Simulation summary

| Formula | Symmetry | System | Theory | Remark | Result |
|---|---|---|---|---|---|
| In$_{2}$Ga$_{2}$AlSb$_{5}$(100) slab | I$\bar{4}$m2 | film 6.7 angstroms in thickness | HSE06 | - | mean distance to the nearest neighbour 2.706 Å; distance between the film's outermost nuclei 5.105 Å; shortest distance between two atoms 2.656 Å |
| MnPtF6 | R-3 | (10-10) surface, 4.5 Å film | r2SCAN+rVV10 | not the ground state; doubtful: it includes the strain energy of another functional's geometry | surface energy 0.48 J/m² |
| CsH2I | Pmmn | - | LDA | doubtful | hole mass (harmonic mean over directions) 1.223 m_e |
| LaCoSb$_{2}$ | P4/nmm | neutral antimony vacancy (8-fold site), cell size N$_{atoms}$ = 32 | r2SCAN | - | density of states within about 0.4 eV of the Fermi level 0.548 states/eV per atom; spin polarisation near the Fermi level -23.82 %; net spin moment of the cell 10.32 μB; largest spin moment on one atom 1.386 μB |